Simulation summary

With r²SCAN, we obtain for an O atom (bonded to 2 Ga and 2 Zn; 3.37 Å from the defect) at interstitial H (charge -1; as a hydroxyl; nearest metals Ga at 2.2 Å, In at 2.5 Å, Zn at 2.6 Å, Ga at 2.7 Å and Ga at 2.8 Å) in a-InGaZnO4 cooled at a rate of 3 × 10¹² K/s (remark: such values missed their lab check; a learned potential made the glass; it may ionize in a larger cell; metals trap two of the electrons, and in HSE06 such forms are almost never as stable as charge +1; includes a lasting rearrangement of the glass) an electric quadrupole coupling constant C_Q of the O-17 nucleus of 4.39 MHz and a quadrupolar asymmetry of 0.38.
With rev-vdW-DF2, we obtain for the surface reaction MoBr(ads) + H(ads) → Mo(ads) + HBr(ads) on Mo(321) (remark: this method puts whole depositions too far uphill) a reaction energy at infinite separation of the adsorbed species of 2.72 eV.
With DD-r2SCAN, we obtain for an interstitial Ir atom in α-quartz SiO2 in P3_221, trigonal (energetically preferred configuration in each charge state) (remark: not checked against measurements) an ε(+1/0) − E_v of 6.25 eV, a pressure coefficient of the (+1/0) transition level relative to the valence band maximum of 40 meV/GPa and a pressure coefficient of E_C − ε(+1/0) of 89 meV/GPa.
Calculations on atomic C_ads on the (0001) face of Ru in P6_3/mmc, hexagonal (unreconstructed vicinal (01-19), close-packed A step (square microfacet), alternating A/B steps, avg. terrace width 10.5 Å, C site: fcc (mid-terrace), coordination: 3 Ru (terrace), 1 C/8.1 Å of step) with GGA-PBEsol (remark: not checked against measurements; on a coarse k-mesh; may be a saddle) yield an energy relative to the most stable mid-terrace site of 0.71 eV.
Calculations on Si on Hf's site next to interstitial H in HfO2 in Pca21 (charge -1, C1 symmetry, local vibrational mode: the 3rd highest of 6, a bend or wag of H across its bond to Si) with HSE06 at r2SCAN's lattice yield a vibrational frequency in the harmonic approximation of 944 cm^-1.
Calculations on the gas-phase dissociation CuCl(NMe3) → CuCl + NMe3 with B2GP-PLYP-D3(BJ)//ωB97X-D3(BJ) (remark: not checked against measurements) yield a bond dissociation energy at 0 K of 2.03 eV.
Calculations on a Ga atom (in C4H10Ga; bonded to 2 C, and to 3 Co of the surface) of reacted GaEt3 (split into C4H10Ga (on Co) and C2H5 (on Co)) on adsorbate-free Co(0001) (adsorbed at an areal density of 1.19/nm²) with r2SCAN ΔSCF on r2SCAN+rVV10 geometries (remark: not checked against measurements; other products may be lower) yield a core-level Ga 2p3/2 binding-energy shift (relative to Ga bonded to 3 C in gaseous GaEt3, after adding the adsorbate-free surface's work function) of -1.73 eV, an initial-state part of the Ga 2p3/2 shift (relative to Ga bonded to 3 C in gaseous GaEt3, after adding the adsorbate-free surface's work function) of 1.22 eV and a final-state (screening) part of the Ga 2p3/2 shift (relative to Ga bonded to 3 C in gaseous GaEt3, after adding the adsorbate-free surface's work function) of -2.95 eV.
Calculations on one impact of a neutral 35 eV Ar atom on bare Si(100) p(2x2) slab with tilted dimers (incident perpendicular to a 0 K slab, targeted 0.1 Å from the uppermost Si atom, undeflected path passing 0.10 Å from a top Si atom and 1.82 Å from one 1.4 Å below the top, at the instant of peak force on the projectile) with PBEsol on r2SCAN geometries (remark: not checked against measurements; one trajectory, not a mean) yield a PE vs. resting slab + distant projectile of 13.24 eV.
With B2GP-PLYP-D3(BJ)//ωB97X-D3(BJ), we obtain for gaseous PtO(OH) (name: hydroxooxoplatinum) (remark: not checked against measurements; the double hybrid and the other functionals disagree; spin-contaminated) an AIE of 9.05 eV.
Calculations on a Ta atom occupying a Ti lattice site in macedonite (PbTiO3) with DD-RSH-CAM (remark: this method missed its lab check on levels) yield a full width at half maximum of the emission band at 300 K for hole capture at charge 0 of 0.67 eV.